Calculated properties

Within r²SCAN+U, monoclinic LaFeGe₂O₇ (P2₁/c) is found to have a b-axis hole mass mh,b of 9.4 m₀, a hole effective mass at 5° from the c axis of 24 m₀ and a hole effective mass at 5 degrees from the direction perpendicular to the bc plane of 36 m₀.
Within DFT-r2SCAN, YAu6Si2 (P4/mmm) is found to have a nearest-neighbour Si–Si distance of 2.30 Å, a nearest-neighbour Au–Si distance of 2.47 Å, a nearest-neighbour Au–Au distance of 2.95 Å and a nearest-neighbour Y–Au distance of 3.20 Å.